First-principles data

Compound; System; Functional; Remark; Result
isolated Rh atom on substrate-free 1H-NbS2 single layer with a through-thickness S divacancy, one S atom missing from each face at the same lateral site; where it lands, in a periodic sheet of 46 atoms; rev-vdW-DF2; -; work function (on the atom's side) 5.97 eV
gas-phase insertion pathway from MoOCl3 + SiCl2 to MoO(SiCl3)Cl2; -; transition-state theory with Eckart tunneling on ωB97M-V//ωB97X-D3(BJ); "this method missed its lab check on rates; in ωB97M-V at 300 °C it's limited by collisions, so only an upper bound; overstated, as the saddle lies below the reactants; may be far slower at low pressure"; "log10 of the reaction probability per collision (100 °C, high-pressure limit) 0.0; log10 of the reaction probability per collision (200 °C, high-pressure limit) 0.0; log10 of the reaction probability per collision (300 °C, high-pressure limit) 0.0; log10 of the reaction probability per collision (400 °C, high-pressure limit) 0.0"